1. fluorinated bixbyite Y2O3(111), with 3.1 F per nm², reaction Y* + 3 F* + 3 HCOOH(g) → Y vacancy + Y(HCOO)3(g) + 3 HF(g) at a top Y atom (originally bonded to 3 O and 3 F), 1.94 nm² cell: RPBE//r²SCAN+rVV10 (remark: r2SCAN+rVV10 missed its lab check on which materials etch) energy change of the overall reaction per etched atom 6.03 eV
2. cubic gallium arsenide, Ta at an interstitial site (Taᵢ), net spin 3 μB at charge +2 and 2 μB at charge +1: DD-r²SCAN (remark: such barriers missed their lab check, and real ones can be far lower) Marcus-theory energy barrier to electron capture, initial charge +2 0.11 eV, Eb,p (classical, CC diagram, q = +1 before capture) 0.80 eV, activation barrier for capture of a hole at charge +1, Marcus model 0.63 eV
3. amorphous ternary oxide containing indium and zinc in a mole ratio of 5 to 1, In atom (bonded to 5 O; to 6 O without the defect; 2.56 Å from the defect) at an O vacancy holding one H (charge +1; as H on metal; the missing O was bonded to 3 In and 1 Zn; nearest metals In at 2.1 Å, In at 2.2 Å, In at 2.6 Å, Zn at 3.3 Å and In at 3.4 Å): LAK on r²SCAN geometries (remark: such values missed their lab check, which had only other elements; a learned potential made the glass) quadrupole coupling constant C_Q of ¹¹⁵In -309 MHz
4. free-standing (001) slab of monoclinic (P21/c) ZrO₂ with 6 cation layers, 2×1 cell, bare, doped with 1 Nb for Zr and 1 N for O per 54 Å² cell, dopants in the outermost cation layer: r²SCAN+rVV10 (remark: not checked against measurements) average effective coordination number (ECN) of niobium atoms 4.3, mean niobium bond length ⟨d⟩ 1.930 angstrom, mean net atomic charge of Nb from Bader analysis 2.68 e, mean cation coordination number of N 4, mean nitrogen bond length ⟨d⟩ 2.190 angstrom, mean net atomic charge of N from Bader analysis -1.64 e
5. molybdenite (molybdenum disulfide) in P6₃/mmc, No. 194, F–O complex (F_S–O_S), 2H polytype, at the measured lattice, charge 0, Cs symmetry, local vibrational mode: the highest of 4: r2SCAN harm. freq. 538 1/cm, harmonic LVM frequency with the defect's ¹⁶O replaced by ¹⁸O 515 1/cm
6. amorphous ternary oxide containing gallium and zinc in a mole ratio of 1 to 2, Ga atom (bonded to 4 O; 3.74 Å from the defect) at interstitial H (charge -1; as H on metal; nearest metals Zn at 1.7 Å, Ga at 1.8 Å, Ga at 2.7 Å, Zn at 2.8 Å and Zn at 3.0 Å): LAK on r²SCAN geometries (remark: such values missed their lab check; a learned potential made the glass; usually not the lowest form at this charge; includes a lasting rearrangement of the glass; the sign means little, as η is near 1) NQCC C_Q for Ga-71 14.4 MHz
7. atomic O adsorbed on Mo(321) precovered with 13.2 O per nm², 1.67 nm² cell: RPBE//rev-vdW-DF2 (remark: the same calculation in rev-vdW-DF2 missed its lab check on clean surfaces; the layer rearranges into a lower form than its reference) ΔE_form (ref. H₂O(g) and H₂(g)) -1.42 eV
8. bare Cu(100), ordered monolayer of the carboxylic acid C12H22O2 (R-COOH → RCOO* + ½ H2, R = undec-10-enyl), 5.26 molecules per nm², 2 per cell: rev-vdW-DF2 (remark: this kind of calculation missed its lab check) monolayer thickness (top atom of the uncoated surface to top atom of the molecules, excluding H) 14.4 angstrom
9. ferroelectric LiTaO3 in R3c, Co on Li's site: HSE06 r_min(Co–O), charge state q = +2 1.87 angstrom, off-centre displacement of the Co atom at charge +2 0.17 angstrom, r_min(Co–O), charge state q = +1 2.04 angstrom, off-centre displacement of the Co atom at charge +1 0.06 angstrom, r_min(Co–O), charge state q = 0 2.16 angstrom, off-centre displacement of the Co atom at charge 0 0.30 angstrom
10. diamond-cubic germanium, P–vacancy complex (P_Ge–V_Ge), net spin 1 μB at charge 0 and 0 μB at charge -1: HSE06 (remark: the spin is unsure; depends on the cell's size; such energies were too low in their lab check) vertical transition energy for radiative electron capture, initial charge state 0 0.49 eV, E_abs for electron photoemission to the conduction band from q = -1 (vertical) 0.71 eV, vertical emission energy for radiative capture of a hole by the defect in charge state -1 0.08 eV, vertical photoionisation energy for hole release from charge state 0 0.31 eV
11. bare Ir(111), ordered monolayer of the phosphonic acid C6H7O3P (R-PO(OH)2 → RPO3* + H2, R = phenyl): r²SCAN+rVV10 on rev-vdW-DF2 geometries (remark: this kind of calculation missed its lab check) surface coverage that minimizes the energy per molecule (out of 3.93, 4.49 and 5.24) 5.24 molecules/nm²
12. wurtzite aluminum nitride, Zr–H complex (Zr_Al–Hᵢ), charge -1, spin 1/2, about Cs symmetry, nucleus: N with 4 Al at 1.83 to 1.92 Å, 3.63 Å from the atom with the most spin: HSE06 ¹⁴N A-tensor eigenvalue of smallest magnitude 9.45 MHz, intermediate-magnitude principal value of the ¹⁴N hyperfine tensor 9.61 MHz, largest-magnitude principal component of the nitrogen-14 hyperfine interaction 12.1 MHz, part of the ¹⁴N hyperfine constant a_iso due to core-electron spin polarization -0.51 MHz
13. rutile germanium dioxide, F–N complex (F_O–N_O), charge +1, spin 1/2, about C2v symmetry, nucleus: O with 3 Ge at 1.81 to 1.91 Å, 2.94 Å from the atom with the most spin, mean of 2 alike: PBEsol on HSE06 geometries isotropic hyperfine interaction with the oxygen-17 nucleus 1.34 MHz, ¹⁷O anisotropic HFCC A_aniso (A∥ = A_iso + 2A_aniso) -0.08 MHz, ¹⁷O quadrupolar coupling constant CQ 7.50 MHz, Voronoi spin population of the atom -0.002 electrons
14. hexagonal boron nitride, Be–C complex (Be_B–C_B), at the measured lattice, charge -1, spin 1/2, about Cs symmetry, nucleus: B with 3 N at 1.41 to 1.48 Å, 2.47 Å from the atom with the most spin: r²SCAN on HSE06 geometries ¹¹B quadrupolar coupling constant CQ 3.13 MHz, Voronoi spin population of the atom 0.084 electrons
15. Ru(0001), with a full layer of H in fcc hollows, recoil ejection of Ru from the surface, kick along the outward normal to the Ru atom, which has 9 Ru-Ru and 3 Ru-H bonds to the surface and lies 1.04 Å below the highest atom, 1.01 nm² cell at 0 K, one trajectory after a recoil of 8.639 eV: r²SCAN molecular dynamics surface-normal KE of Ru (t = 139.39 fs) 0.76 eV, surface-normal KE of Ru (t = 185.59 fs) 0.52 eV
16. Al₇BN₈ in Cm, No. 8, Au at an interstitial site (Auᵢ), an ordered alloy: r2SCAN Bader charge of the Au atom in charge state +2 0.16 e, Bader charge of the Au atom in charge state +1 -0.11 e, Bader charge of the Au atom in charge state -1 -1.02 e, Bader charge of the Au atom in charge state -2 -0.85 e, Bader charge of the Au atom in charge state -3 -0.95 e